Computed values

As1 Ga5 N3 P1 [R3m, #160] | DFT-PBEsol | E$_{form}$: -0.23 eV per atom
Al1 Co2 Ga1 Pd2 Ti2 [P$\bar{4}$m2, #115] | DFT-PBEsol | E$_{form}$: -0.58 eV per atom
Cl6 Ga1 In1 [C2, #5] | vdW-DF2 | E$_{form}$: -1.22 eV per atom
Ga1 Rh3 [I4/mmm, #139] | RPA@PBEsol (remark: doubtful: it includes the strain energy of another functional's geometry) | E$_{form}$: -0.35 eV per atom
Ba1 Pd2 Sb2 Sc1 [P$\bar{3}$m1, #164] | MACE-MPA-0 (machine-learned potential) | E$_{form}$: -0.97 eV per atom
LiNaBi2Te4 [Imma], Imma order with 46% unlike pairs | DFT (LDA) (remark: doubtful: it includes the strain energy of another functional's geometry) | E$_{form}$: -0.52 eV per atom
Co3 Re2 Zn1 [P$\bar{3}$m1, #164] | SevenNet-0 (machine-learned potential) (remark: doubtful: this method may have relaxed the cell to another structure than the given one) | E$_{form}$: 0.06 eV per atom
Ba2 O2 S2 Sn1 [P2$_1$/m, #11] | MACE-MPA-0 (machine-learned potential) | E$_{form}$: -1.88 eV per atom
CaZnSi [P-6m2] | DFT (r2SCAN) | E$_{form}$: -0.49 eV per atom
In1 Pd2 Pu2 [P4/mbm, #127] | DFT (r2SCAN) (remark: not the ground state) | E$_{form}$: -0.72 eV per atom
PbHg5S2Te4 [P3m1] | DFT-PBEsol | E$_{form}$: -0.10 eV per atom
Sc5 Se1 Te4 [R$\bar{3}$m, #166] | MS-PBEl | E$_{form}$: -1.21 eV per atom
Bi2 O1 Ti6 [C2/m, #12] | DFT (r2SCAN) | E$_{form}$: -0.68 eV per atom
Fe3 Ni6 Pd1 Pt2 [Pmm2, #25] | DFT (r2SCAN) (remark: doubtful: it includes the strain energy of another functional's geometry) | E$_{form}$: -0.18 eV per atom
Lu1 O4 W1 [C2/c, #15] | DFT (r2SCAN) | E$_{form}$: -2.89 eV per atom
Al7 Cu2 Pt5 [Cmmm, #65] | DFT (r2SCAN) (remark: doubtful: it includes the strain energy of another functional's geometry) | E$_{form}$: -0.82 eV per atom